r2SCAN gives the (21-1) surface of AgCu4Pt3O8 (space group P2/m) (slab: large) a ΔE_ads(H2O) at the r²SCAN level of -1.35 eV, a ΔE_ads(NH3) at the r²SCAN level of -2.09 eV and a r²SCAN relative adsorption energy ΔΔE_ads(H2O − NH3) of 0.74 eV. HSE06 predicts that Cu2InAlTe4 (space group I-4, tetragonal) has a calculated band gap of 1.6 eV. r2SCAN+rVV10 gives rocksalt cadmium selenide a crystal density of 7.03 g cm⁻³, a cohesive energy of 2.68 eV/atom and a DOS(EF) of 0.043 per eV per atom. When CdSe (P63mc) is measured, the density is 5.74 g/cm³ (300 K) and the cohesive energy is 484 kJ/mol (heats of formation). r2SCAN+rVV10 gives CsBa4Sn4 (space group Pmmn, orthorhombic) a crystal density of 4.70 g cm⁻³, a formation energy with respect to competing phases of 28 meV per atom, a cohesive energy of 3.36 eV/atom and a DOS(EF) of 0.38 per eV per atom. r2SCAN gives K4Nb9O16 (space group Fmm2, orthorhombic) a bulk elastic modulus of 136 GPa. r2SCAN predicts that the (001) surface of Ta3Sn2B4 (space group Immm) (remark: on (001), next to Sn) has an energy barrier for dissociating gaseous H2O on the surface (r²SCAN) of 0.70 eV, a r2SCAN activation energy for dissociation of adsorbed H2O of 0.79 eV, an energy of the H2O dissociation transition state with the r2SCAN functional of 0.7 eV and a r²SCAN co-adsorption energy of adjacent H2O fragments of 0.13 eV. r2SCAN gives Ti6Co8Be15 (space group Fm-3m, cubic) a bulk elastic modulus of 126 GPa. RPA, on RPBE's structures gives MgZr2N3 (001) (space group I4/mmm, tetragonal) (sites: 1) an E_ads(H) from the RPA of 0.95 eV.